Crystal	Case	Theory	Remark	Shortest C–Cl bond [Å]	Maximum C–Cl bond length [Å]	Height above the topmost non-hydrogen atom of the adsorbate-free surface [Å]
bare Cu(111)	C atom (bonded to 4 Cl) of intact adsorbed CCl4, coverage 1.14 per nm²	r2SCAN+rVV10	at best metastable, as a reacted form is lower	1.76	1.80	3.3